Calculated properties

bare rutile SnO$_2$(110), ordered monolayer of the sulfonic acid C12H26O3S (R-SO3H → RSO3* + H*, R = dodecyl, H* on a surface anion) by optB88-vdW on rev-vdW-DF2 geometries (remark: not checked against measurements; sensitive to the slab's thickness; a small difference, which magnifies errors) => reaction energy ΔE$_r$ per molecule inserted into the monolayer (from 2.33 to 3.11 molecules/nm², negative if downhill) -3.4 eV